{"formula": "V3B3C", "sg": "Cmcm, orthorhombic", "xc": "DFT-r2SCAN", "permittivity at 633 nm (ε1)": -0.03, "permittivity at 633 nm (ε2)": 24}
{"formula": "Ca3Ge5", "sg": "P-62m, hexagonal", "xc": "DFT-r2SCAN", "permittivity at 633 nm (ε1)": 12, "permittivity at 633 nm (ε2)": 23}
{"formula": "Sr2Pd4GeSb3", "sg": "P-4m2, tetragonal", "xc": "DFT-r2SCAN", "permittivity at 633 nm (ε1)": -8.0, "permittivity at 633 nm (ε2)": 8.6}
{"formula": "Mg3Pd3Al", "sg": "R-3m", "xc": "DFT-r2SCAN", "permittivity at 633 nm (ε1)": -14, "permittivity at 633 nm (ε2)": 7.0}
{"formula": "Mg4AgAu3", "sg": "R-3m, rhombohedral", "xc": "DFT-r2SCAN", "permittivity at 633 nm (ε1)": -30, "permittivity at 633 nm (ε2)": 15}
{"formula": "Hf6CuSb2", "sg": "P-62m, hexagonal", "xc": "DFT-r2SCAN", "permittivity at 633 nm (ε1)": 2.9, "permittivity at 633 nm (ε2)": 18}
{"formula": "CaScIn2", "sg": "P4/mmm, tetragonal", "xc": "DFT-r2SCAN", "permittivity at 633 nm (ε1)": 2.1, "permittivity at 633 nm (ε2)": 21}
{"formula": "CaCu6Sn6", "sg": "Immm, orthorhombic", "xc": "DFT-r2SCAN", "permittivity at 633 nm (ε1)": -16, "permittivity at 633 nm (ε2)": 30}
{"formula": "Y2Cu4GeSi3", "sg": "P-4m2, tetragonal", "xc": "DFT-r2SCAN", "permittivity at 633 nm (ε1)": 4.7, "permittivity at 633 nm (ε2)": 17}
{"formula": "Ti6ZnAl", "sg": "P4/mmm", "xc": "DFT-r2SCAN", "permittivity at 633 nm (ε1)": -2.4, "permittivity at 633 nm (ε2)": 21}
{"formula": "Ba2Pt3AuSn4", "sg": "P-4m2, tetragonal", "xc": "DFT-r2SCAN", "permittivity at 633 nm (ε1)": -11, "permittivity at 633 nm (ε2)": 16}
{"formula": "Ca2RhB", "sg": "R3m, rhombohedral", "xc": "r2SCAN+rVV10", "permittivity at 633 nm (ε1)": -2.2, "permittivity at 633 nm (ε2)": 13}
{"formula": "ZrNi3Ga2", "sg": "P63/mmc, hexagonal", "xc": "DFT-r2SCAN", "permittivity at 633 nm (ε1)": 1.8, "permittivity at 633 nm (ε2)": 18}
{"formula": "LaHoPdTe3", "sg": "P21/m, monoclinic", "xc": "r2SCAN+rVV10", "permittivity at 633 nm (ε1)": 17, "permittivity at 633 nm (ε2)": 7.2}
{"formula": "Th6C3N2H", "sg": "C2/m, monoclinic", "xc": "DFT-r2SCAN", "permittivity at 633 nm (ε1)": 1.7, "permittivity at 633 nm (ε2)": 7.3}
{"formula": "Hf2V3W", "sg": "R-3m", "xc": "DFT-r2SCAN", "permittivity at 633 nm (ε1)": 8.7, "permittivity at 633 nm (ε2)": 33}
{"formula": "La3Ni2Ru", "sg": "P4/mmm", "xc": "DFT-r2SCAN", "permittivity at 633 nm (ε1)": -1.5, "permittivity at 633 nm (ε2)": 21}
{"formula": "Ba2Pd6GaBi", "sg": "C2/m, monoclinic", "xc": "DFT-r2SCAN", "permittivity at 633 nm (ε1)": 2.7, "permittivity at 633 nm (ε2)": 19}
{"formula": "Pd2Au7", "sg": "P-31m, trigonal", "xc": "DFT-r2SCAN", "permittivity at 633 nm (ε1)": -9.4, "permittivity at 633 nm (ε2)": 13}
{"formula": "Sc2Ru2C3", "sg": "C2/m, monoclinic", "xc": "DFT-r2SCAN", "permittivity at 633 nm (ε1)": 0.85, "permittivity at 633 nm (ε2)": 17}
{"formula": "Mg2Zr3NiIr2Al", "sg": "Amm2, orthorhombic", "xc": "DFT-r2SCAN", "permittivity at 633 nm (ε1)": -3.1, "permittivity at 633 nm (ε2)": 23}
{"formula": "La3Ir2Ga9", "sg": "Immm", "xc": "DFT-r2SCAN", "permittivity at 633 nm (ε1)": 1.2, "permittivity at 633 nm (ε2)": 24}
{"formula": "Ti2Cu4Zn", "sg": "Immm", "xc": "DFT-r2SCAN", "permittivity at 633 nm (ε1)": -8.1, "permittivity at 633 nm (ε2)": 22}
{"formula": "RhPtZnAl", "sg": "P4mm, tetragonal", "xc": "DFT-r2SCAN", "permittivity at 633 nm (ε1)": -2.9, "permittivity at 633 nm (ε2)": 15}
{"formula": "GaGeSb", "sg": "P-3m1", "xc": "r2SCAN+rVV10", "permittivity at 633 nm (ε1)": 16, "permittivity at 633 nm (ε2)": 12}
{"formula": "Ba2MgAg3As4", "sg": "P-4m2, tetragonal", "xc": "DFT-r2SCAN", "permittivity at 633 nm (ε1)": 10, "permittivity at 633 nm (ε2)": 6.1}
{"formula": "SrAgGaAl2", "sg": "Imm2, orthorhombic", "xc": "DFT-r2SCAN", "permittivity at 633 nm (ε1)": 4.3, "permittivity at 633 nm (ε2)": 18}
{"formula": "SmZn3", "sg": "Pnma, orthorhombic", "xc": "DFT-r2SCAN", "permittivity at 633 nm (ε1)": -0.07, "permittivity at 633 nm (ε2)": 22}
{"formula": "In4Ga", "sg": "P4/nbm", "xc": "DFT-r2SCAN", "permittivity at 633 nm (ε1)": -34, "permittivity at 633 nm (ε2)": 23}
{"formula": "Pt2RhSi", "sg": "Fmmm, orthorhombic", "xc": "DFT-r2SCAN", "permittivity at 633 nm (ε1)": 2.4, "permittivity at 633 nm (ε2)": 29}
{"formula": "Ti5Sn3Se", "sg": "P63/mcm", "xc": "DFT-r2SCAN", "permittivity at 633 nm (ε1)": 2.0, "permittivity at 633 nm (ε2)": 17}
{"formula": "TaPdAu4", "sg": "C2/m", "xc": "DFT-r2SCAN", "permittivity at 633 nm (ε1)": 3.1, "permittivity at 633 nm (ε2)": 20}